Calculated properties

SrPtCu4 in P-6m2, Na_{Sr} center, 1 out of 6 by GGA-PBEsol → density of states within about 0.4 eV of the Fermi level 0.279 states/eV per atom